r²SCAN gives a-Ga₂O₃:O_i (q = -1, d(O–Ga) = 1.87, 1.94, 2.09 Å) (remark: a learned potential made the glass) a net charge on that O (Bader partitioning) of -1.05 e.